Computed values

## ScGaO3 in R3c
r²SCAN results
static dielectric constant: 17.0

## V2Te4O13 in P21/c
r2SCAN+D4 results
static dielectric constant: 21.6

## CsTl(IO3)2 in R3m
r²SCAN results
static dielectric constant: 17.7

## ZrTi2S6 in C2/m
r2SCAN+rVV10 results
static dielectric constant: 71.3